DFT results

one Ti atom on free-standing pristine monolayer 1T-PtS2 by HSE06+rVV10 on r²SCAN+rVV10 geometries (remark: not checked against measurements; may not be converged) -> barrier to pass through the sheet from its deepest site 2.39 eV
Ru_Al substitutional defect at the Σ9 (221)[1-10] symmetric tilt GB in RuAl (CsCl type), one antisite atom per 0.80 nm² by DFT (PBEsol) (remark: not checked against measurements) -> segregation energy from a substitutional site in bulk RuAl (negative if bound) (most stable site) -0.55 eV
B2H6(ads) on bare monoclinic-phase HfO2(-111), adsorbed without dissociation, 0.76/nm² by HSE06-D3//r²SCAN+rVV10 (remark: not checked against measurements; at best metastable, as a reacted form is lower in r2SCAN+rVV10) -> adsorption energy (negative if bound) -0.65 eV
gas-phase dissociative ionization e⁻ + GaCl2(NMe2) → GaCl(NMe2)⁺ + Cl + 2 e⁻ by PBE0-D3(BJ)//ωB97X-D3(BJ) (remark: not checked against measurements) -> thermochemical threshold energy at 0 K 11.54 eV
gas-phase abstraction Ru(PhEt)(chd) + CH3 → Ru(cyclo[CH2CHCHCHCHCH])(PhEt) + CH4, PhEt: ethylbenzene, chd: 1,3-cyclohexadiene by transition-state theory with Eckart tunneling on r²SCAN-D4//ωB97X-D3(BJ) (remark: not checked against measurements) -> log10 of the rate constant in cm³ molecule⁻¹ s⁻¹ (100 °C, high-pressure limit) -16.2, log10 of the rate constant in cm³ molecule⁻¹ s⁻¹ (200 °C, high-pressure limit) -15.7, log10 of the rate constant in cm³ molecule⁻¹ s⁻¹ (300 °C, high-pressure limit) -15.3, log10 of the rate constant in cm³ molecule⁻¹ s⁻¹ (400 °C, high-pressure limit) -15.0
gas-phase reaction [Zr(NH2)4]2 → 2 Zr(NH2)4 by CCSD(T)//PBE0-D3(BJ) (remark: not checked against measurements) -> dissociation enthalpy at 298 K 174.7 kJ/mol
gaseous InF2(OH), name: difluoro(hydroxo)indium by CCSD(T)//ωB97X-D3(BJ) (remark: not checked against measurements) -> vertical ionization energy 12.40 eV, adiabatic ionization energy 11.27 eV, vertical electron affinity 1.02 eV, adiabatic electron affinity 2.03 eV, anion vertical detachment energy 3.16 eV
dissociative electron attachment to gas-phase Ti(NH2)4 producing Ti(NH2)3⁻ and NH2 by ωB97M-V//ωB97X-D3(BJ) (remark: not checked against measurements; a ground state's spin is unsure; spin-contaminated) -> thermochemical threshold energy at 0 K 3.66 eV
gallium zinc oxide (amorphous, 1 Ga per 5 Zn), O atom (neighbours Zn at 1.83 Å (which has 3 O), Zn at 1.93 Å (4 O), Zn at 1.94 Å (4 O); 3.13 Å from the defect) at an O vacancy (charge +1; the missing O was bonded to 1 Ga and 3 Zn; nearest metals Ga at 1.7 Å, Zn at 1.9 Å, Zn at 2.5 Å, Zn at 2.7 Å and Ga at 3.2 Å) by HSE06 on r²SCAN geometries (remark: not checked against measurements; a learned potential made the glass; this form is never the stable one in HSE06) -> isotropic ¹⁷O hyperfine coupling -44.3 MHz, principal ¹⁷O hyperfine value (smallest in size) -30.2 MHz, principal ¹⁷O hyperfine value (middle in size) -30.4 MHz, principal ¹⁷O hyperfine value (largest in size) -72.2 MHz
cleavage by HF in water of the Si–N bond of a corner Si(NH2)-NH unit in the silicon nitride cage cluster Si4(NH)6 with its remaining corners capped by H, adduct-free direct pathway, 1 M etchant, 3 added explicit waters by ωB97M-V/SMD//B3LYP-D4 (remark: this method missed its lab check; the change with temperature is unreliable; ωB97M-V's Si-N barriers are far below those from measured etch rates) -> Gibbs energy barrier at 80 °C (largest rise from the reactants or any minimum reached first) 18.3 kJ/mol, log10 of the Eyring rate per bond in s⁻¹ (80 °C, 1 mol/L of etchant) 10.2
CH2OH* → CHOH* + H* on Co(0001) by rev-vdW-DF2 (remark: this method missed its lab check) -> activation barrier from the adsorbed reactant 0.42 eV
two-atom system of uncharged B and Xe in free space, zero of energy at infinitely separated atoms, lowest electronic state obtained by scalar-relativistic Hartree-Fock (remark: not checked against measurements) -> interaction energy (1 Å apart) 69.97 eV, interaction energy (1.1 Å apart) 48.22 eV, interaction energy (1.2 Å apart) 32.99 eV, interaction energy (1.3 Å apart) 22.46 eV, interaction energy (1.4 Å apart) 15.31 eV, interaction energy (1.5 Å apart) 10.52 eV